DFT results

When MgHg4Te5 (space group I-4m2) is calculated with derived from HSE06, and from the study of doping limits (r2SCAN+rVV10, against HSE06's band edges), the width of the Fermi-level window between the doping limits is 1.03 eV.